Simulation summary

## MoSbO5 [P21/c]
r2SCAN+U results
electron effective mass me* at 16° from a: 2.1 m_e
electron mass parallel to the b-axis: 3.4 m_e
electron effective mass at 16° from the normal to the ab plane: 3.9 m_e

## SnCrF₄ [I4₁md, no. 109]
r2SCAN+U results
in-plane electron effective mass m*ab: 2.7 m_e
electron mass parallel to the c-axis: 4.6 m_e

## PbAg₂BaCl₆ [R3, no. 146]
r2SCAN+rVV10 results
in-plane electron effective mass m*ab: 1.0 m_e
electron mass parallel to the c-axis: 1.0 m_e

## WSrBa₂O₆ [P2₁/c, no. 14]
DFT-r2SCAN results
electron mass parallel to the b-axis: 0.71 m_e
electron effective mass me* at 11° from a: 0.80 m_e
electron effective mass at 11° from the normal to the ab plane: 1.5 m_e

## PuTlGe₂Br₈ [P1̄, no. 2]
r2SCAN+rVV10 results
effective mass of electrons (13° from the normal to the a–c plane): 16 m_e
electron effective mass me* at 12° from a: 19 m_e

## Ba4CaMn2O9 [P321]
r2SCAN+U results
in-plane electron effective mass m*ab: 14 m_e
electron mass parallel to the c-axis: 9.3 m_e

## Sb4Se3S3 [P21/m]
r2SCAN+rVV10 results
electron mass parallel to the b-axis: 0.18 m_e
electron effective mass me* at 7° from a: 1.2 m_e
electron effective mass at 7° from the normal to the ab plane: 2.6 m_e

## C29H29NO8S2 [P1]
r2SCAN+rVV10 results
effective electron mass at 25° to the [11̄1̄] direction: 17 m_e